| crystal | symmetry | system | method | remark | energy of substitution [eV] |
|---|---|---|---|---|---|
| orthorhombic MgLi2Cl4 | Cmmm | Ca incorporated on the Mg sublattice, site fraction 1/4 | PET-OMat-S+D3(BJ) (machine-learned potential) | - | -1.3 |
| RuIrNi2Al4 | R-3m | Pt substituting for Ir, 1 in 4 | optB88-vdW | doubtful: it includes the strain energy of another functional's geometry | 0.0 |
| A15 SnMo3 | - | Ta incorporated on the Mo sublattice, site fraction 1/24 | optB86b-vdW | doubtful: it includes the strain energy of another functional's geometry | -0.4 |
| tetragonal YSi3 | I4/mmm | Gd incorporated on the Y sublattice (site 1 of 2), site fraction 1/8 | DFT-HSE06 | - | 0.1 |
| tetragonal In3ZrSc12 | P4/mmm | Sn incorporated on the In sublattice (site 2 of 2), site fraction 1/6 | PET-MAD-S 1.6 (machine-learned potential) | - | -0.6 |
| Ti2AlC MAX phase | P63/mmc | Zn substituting for Ti, 1 in 16 | vdW-DF-cx | doubtful: it includes the strain energy of another functional's geometry | 3.2 |
| orthorhombic Ga4InCu3Y2 | C222 | Al incorporated on the Ga sublattice (site 1 of 3), site fraction 1/12 | DFT-HSE06 | - | 0.0 |
| rhombohedral SnHfCd2O6 | R3 | In incorporated on the Sn sublattice, site fraction 1/4 | DFT (LDA) | doubtful: it includes the strain energy of another functional's geometry | 2.2 |
| monoclinic Sn3Ge13 | Cm | Sb incorporated on the Sn sublattice (site 1 of 3), site fraction 1/6 | MACE-MPA-0 (machine-learned potential) | - | 0.1 |
| tetragonal Ta2Si | I4/mcm | K incorporated on the Ta sublattice, site fraction 1/16 | DFT-PBEsol | - | 5.7 |
| monoclinic Sn3Zn3Cu6S8Se4 | Cm | Ga incorporated on the Zn sublattice (site 1 of 3), site fraction 1/6 | DFT-PBEsol | - | 0.5 |
| orthorhombic Sn3Ge3Si2 | Pmm2 | As incorporated on the Si sublattice (next to 2 Ge and 2 Sn), site fraction 1/8 | DFT (LDA) | doubtful: it includes the strain energy of another functional's geometry | 0.1 |
| rhombohedral TaLa2KO6 | R3 | Cs incorporated on the K sublattice, site fraction 1/4 | r2SCAN+D3(BJ) | - | 0.6 |
| SrMgPd5P2 | P4/mmm | As substituting for P, 1 in 8 | PET-OMat-S (machine-learned potential) | - | 0.4 |
| monoclinic PbIn2ThTe4 | P2/m | Zn incorporated on the In sublattice (site 1 of 2), site fraction 1/8 | MACE-MPA-0 (machine-learned potential) | - | 0.9 |
| cubic Ni4TiMg | F-43m | Au incorporated on the Ni sublattice, site fraction 1/16 | DFT-HSE06 | - | 0.4 |
| tetragonal TiHf5C6 | P4/mmm | Zr incorporated on the Hf sublattice (site 3 of 3), site fraction 1/20 | DFT-PBEsol | - | 0.2 |
| trigonal Nb6Mg3O11 | P-3m1 | Pd incorporated on the Nb sublattice, site fraction 1/12 | r2SCAN+D3(BJ)-ATM | - | 3.9 |
| Sc2GeTe | R3m | Se substituting for Te, 1 in 7 | DFT-r2SCAN | - | -0.7 |
| 1T-SiTe2 | - | Sb incorporated on the Te sublattice, site fraction 1/36 | HSE06+D3(BJ) | doubtful | 0.8 |
| Cu2CdSnTe4 | I-42m | W substituting for Cd, 1 in 4 | DFT-r2SCAN | - | 3.4 |
| B1 TaC | - | Cd incorporated on the Ta sublattice, site fraction 1/27 | DFT-r2SCAN | - | 5.0 |
| monoclinic Cr2GaRbO8 | C2/m | Ca incorporated on the Rb sublattice, site fraction 1/4 | DFT-r2SCAN | doubtful | -1.7 |
| CsCl-type RuTi | - | Ni incorporated on the Ru sublattice, site fraction 1/16 | DFT (LDA) | doubtful: it includes the strain energy of another functional's geometry | 1.0 |
| Cr2Co3Ni3 | Pmmm | Ag substituting for Ni (next to 6 Co, 4 Cr and 2 Ni), 1 in 12 | DFT-PBEsol | doubtful | 1.8 |
| tetragonal Al2In5As7 | I-4m2 | Ti incorporated on the In sublattice (site 3 of 3), site fraction 1/10 | DFT (LDA) | doubtful: it includes the strain energy of another functional's geometry | 0.5 |
| LaY5N6 | C2/m | Hf substituting for Y (site 2 of 3), 1 in 20 | r2SCAN+SOC | - | -0.3 |
| orthorhombic NbKO3 | - | Ru incorporated on the Nb sublattice, site fraction 1/8 | r2SCAN+D3(BJ)-ATM | - | 7.0 |
| monoclinic Al5Mo | C2/c | Co incorporated on the Al sublattice (next to 9 Al and 3 Mo), site fraction 1/30 | DFT-HSE06 | doubtful: it includes the strain energy of another functional's geometry | -0.2 |
| hexagonal Mn3Ge | - | Sc incorporated on the Mn sublattice, site fraction 1/18 | DFT-HSE06 | doubtful: it includes the strain energy of another functional's geometry | 2.0 |
| monoclinic Zn2STe | Cm | Bi incorporated on the Te sublattice (site 2 of 3), site fraction 1/9 | SG4 | doubtful: it includes the strain energy of another functional's geometry | 1.7 |
| monoclinic CuMg5O6 | C2/m | Fe incorporated on the Cu sublattice, site fraction 1/4 | DFT-PBEsol | - | -1.4 |